DFT (PBEsol) gives ZnCo2Si(1 1 0) surface (P4/mmm) (NSP calculation) a work function of 4.92 eV.
r²SCAN+rVV10, against HSE06's band edges gives an interstitial Cl atom (Cl(i)) in Ga2InAg3Se6 (I-4) a defect's donor level, below the conduction-band bottom of 0.64 eV, a defect's acceptor level, above the valence-band top of 0.63 eV and a defect's deepest level, from the nearer band edge of 0.63 eV.